Computed values

compound; symmetry; case; theory; result
cubic LiHfIrGe; F4̄3m; [001], [110] shear strain component = +1.5%; DFT-PBEsol; "lowest optical phonon at the zone centre (negative if imaginary) 160.2 cm⁻¹; mean electronic relative permittivity 16.83; long-wavelength refractive index (mean over directions) 4.102"
tetragonal ZrW₂Si₂; P4/mbm; -; vdW-DF-cx; density of states within about 0.2 eV of the Fermi level 0.657 states/eV per atom
orthorhombic BaSrMg₂SeS₃; Pmm2; -; DFT-PBEsol; static dielectric constant 18.7
rhombohedral AsGa₂Al₂N₅; R3m; -; SevenNet-l3i5 (machine-learned potential); "elastic constant C11 280.3 GPa; elastic constant C12 151.6 GPa; elastic constant C13 83.75 GPa; elastic constant C33 285.6 GPa; elastic constant C44 -20.71 GPa"